formula  symmetry  system  functional  remark  result
amorphous Ta2O5 with 4.7 OH per nm²  -  reaction Ru(tmm)(CO)3 → Ru(tmm)(CO)2* + CO (Ru(tmm)(CO)3 = tricarbonyl(trimethylenemethane)ruthenium) at a full inhibitor layer of aniline (bound by aniline + OH* → C6H6N* + H2O; 3.9 per nm²), 1.27 nm² cell, gas at 10 Pa  transition-state theory on optB88-vdW//r2SCAN+rVV10  not checked against measurements; from a constrained structure, not a true saddle; one patch of a glass that a learned potential made; the final products' energy is unknown; the slab has a lower form; with estimated vibrations  log10(r_net / s⁻¹) per site at 150 °C, competing reactions neglected -42.8; log10(r_net / s⁻¹) per site at 250 °C, competing reactions neglected -34.8; log10(r_net / s⁻¹) per site at 350 °C, competing reactions neglected -29.3
the gas-phase dissociative ionization e⁻ + As(NH2) → As⁺ + NH2 + 2 e⁻  -  -  CCSD(T)//ωB97X-D3(BJ)  not checked against measurements; a ground state's spin is unsure; an atom's spin-orbit lowering may be too small  thermochemical threshold at 0 K 12.29 eV
TaB2  P6/mmm  vacancy-mediated migration of Al, substitutional on the Ta site, paired with V_Ta  PBEsol on r2SCAN geometries  not checked against measurements; activation energies built on it missed their lab check  Em in the (001) plane 5.47 eV; upper bound on the migration barrier for three-dimensional diffusion 8.28 eV; maximum saddle-point energy of the dopant-moving jumps, with the lowest dopant–vacancy pair as zero 1.40 eV
Σ99 (771)[1-10] symmetric tilt grain boundary in fcc Au  -  -  PBEsol + SOC + Landauer transport  the same calculation in r2SCAN missed its lab check; a lower structure may exist; may depend on the cell's size  Sharvin-corrected specific resistance 0.121 fΩ m²; average probability of electron reflection 9.79 %; area-normalised Landauer conductance, G/A 0.8075 ×10¹⁵ S/m²
amorphous InGaZnO4  -  O atom (bonded to 4 In at 2.09 to 2.32 Å), defect-free, quenched sample 8  r2SCAN meta-GGA  such values missed their lab check; a learned potential made the glass  C_Q (e²qQ/h) of ¹⁷O -2.00 MHz; asymmetry ηQ of the quadrupole coupling tensor 0.67
m-ZrO2 (P21/c)  -  epitaxially strained to the (001) plane of the polar phase at +3% biaxial strain, in its own lowest-energy orientation  r2SCAN+rVV10  -  β angle 99.5 °; volume per cation 35.68 Å3; average in-plane stress (positive = tensile, negative = compressive) 3.8 GPa
atomic Co adsorbed on Co/Si-terminated CoSi(100)  -  -  rev-vdW-DF2  -  q_Bader(ads) -0.26 e; ΔΦ upon adsorption (1 adsorbate per 1.17 nm²) -0.14 eV; harmonic ν_max of the adsorbate 231 cm-1
CH3N(CH2)CH3(ads) → N(CH3)2(ads) + CH2(ads) on Al3Ta(110) with Al termination  -  -  optB88-vdW//rev-vdW-DF2  the same calculation in rev-vdW-DF2 missed its lab check  forward barrier Ea,fwd, referenced to the adsorbed reactant 1.54 eV
zinc-blende CdS  F-43m  interstitial Ta  HSE06 hybrid DFT  a lower state may be missing; spin-orbit coupling matters here, and is left out; less sure for a partly filled d or f shell; this method missed its lab check  E(+4/+2) - E_VBM 1.20 eV; E_CBM - E(+4/+2) 0.90 eV; E(+2/+1) - E_VBM 1.84 eV; E_CBM - E(+2/+1) 0.26 eV
RhSi  Pnma  off-center Cl on Rh's site  DFT (PBEsol)  not checked against measurements; may depend on the cell's size  relative formation energy of Cl (most stable site = 0) under extreme Rh-rich conditions, at which a native defect forms at no energy cost 4.31 eV; relative formation energy of Cl (most stable site = 0) under extreme Si-rich conditions, at which a native defect forms at no energy cost 0.00 eV; defect formation energy relative to the lowest-energy Cl site, with chemical potentials halfway between their extremes 1.30 eV
reaction Ta(N(CH3)2)(NH3)* → Ta(N(CH3)2)* + NH3* on N-terminated ε-TaN(10-11)  -  -  harmonic transition-state theory on RPBE//rev-vdW-DF2  -  lg(k_fwd/s⁻¹) at 200 °C 5.7; lg(k_fwd/s⁻¹) at 300 °C 6.9; lg(k_fwd/s⁻¹) at 400 °C 7.7; log10 of the reverse reaction rate per site in s⁻¹ at unit coverages and 300 °C 2.3
the intermediate in the aqueous cleavage of the Si-O bond of SiF2-O in the ring SiF2O(SiH2O) (a cluster model of strained SiO2) by F⁻  -  3 further explicit waters, etchant at 1 mol/L, associative path; at this point: adduct  B3LYP-D4/C-PCM  -  distance between the central Si and the leaving O 1.833 Å